DFT results

* HfZrN2 (P-6m2): r2SCAN+SOC (remark: doubtful) average Fermi velocity 4.696 10⁵ m/s
* TaRh (Cmmm): LAK average Fermi velocity 4.652 10⁵ m/s
* tetragonal MoTi3 (I4/mmm): v2-sregTM average Fermi velocity 2.076 10⁵ m/s
* LiPt3 (Pm-3m): GW (G0W0@PBEsol) (remark: doubtful) average Fermi velocity 5.766 10⁵ m/s
* hexagonal PdTe (palladium monotelluride) (P6_3mc): LDA (remark: doubtful) average Fermi velocity 5.237 10⁵ m/s
* tetragonal Hg2NiPd (P4/mmm): AM05 (remark: doubtful) average Fermi velocity 4.706 10⁵ m/s
* NiAs-type titanium monoantimonide: r2SCAN+SOC (remark: doubtful) average Fermi velocity 1.994 10⁵ m/s
* cubic AuFe (Pm-3m): LDA (remark: not the ground state; doubtful) average Fermi velocity 2.508 10⁵ m/s
* trigonal IrRu (P-3m1), -3% biaxial strain in the (0001) plane, other dimensions held: r2SCAN average Fermi velocity 5.735 10⁵ m/s, energy difference ΔE with respect to the unstrained lattice 74.12 meV/atom, avg. in-plane stress (+ = tension) -30.83 GPa
* hexagonal V2Zr (P6/mmm): HSE12s (remark: doubtful) average Fermi velocity 3.221 10⁵ m/s
* HfWCSi (R3m), at 20 GPa: rSCAN average Fermi velocity 3.697 10⁵ m/s
* tetragonal PtRuW2 (P4/mmm), on the lattice of W2RuNi: r2SCAN average Fermi velocity 7.261 10⁵ m/s, Hill shear modulus 224.6 GPa, Young's modulus (Voigt–Reuss–Hill average) 578.1 GPa, elastic stiffness constant C11 618.2 GPa, elastic stiffness constant C12 406.0 GPa, elastic stiffness constant C13 326.1 GPa